DFT results

| formula | symmetry | theory | N(E) within ~0.2 eV of E_F [states/eV per atom] |
|---|---|---|---|
| CrCS | Pmn21 | r2SCAN | 0.589 |